Computed values

imidazole adsorbed on α-cristobalite SiO2(101) with 2.4 OSiMe3 and 2.4 OH per nm², molecular adsorption, coverage 0.61 nm⁻² / r2SCAN+rVV10 (remark: one of several forms of this termination) / Bader charge on the adsorbate (net, positive for electron loss) 0.06 e / shift in the local vacuum level above the surface upon adsorption -0.30 eV
reaction MoO2(acac)2* → MoO2(CH3C(O)CC(CH3)O)(acac)* + H* on Mo(110), acac: acetylacetonate / rev-vdW-DF2 (remark: this method missed its lab check) / activation barrier relative to the adsorbed reactant 0.59 eV / transition-state energy referenced to the vapor-phase reactant -5.41 eV
InGaZnO4 in a low-density amorphous state at 5.53 g/cm³, O atom (bonded to 1 In, 1 Ga and 1 Zn at 1.81 to 2.12 Å), melt-quench model no. 6, without defects / r2SCAN with semicore states (remark: such values missed their lab check; a learned potential made the glass) / ¹⁷O QCC (C_Q) 4.16 MHz
polar orthorhombic (Pca21) ZrO2 with Ti on 6.25% of the cation sites, (001) film at +2% biaxial strain, one quasi-random Zr30Ti2O64 cell, single domain, axis 1 the long one and 3 along the polarization as counted from fluorite / LDA (remark: not checked against measurements) / stiffness coefficient C44 78 GPa / stiffness coefficient C55 64 GPa / stiffness coefficient C66 102 GPa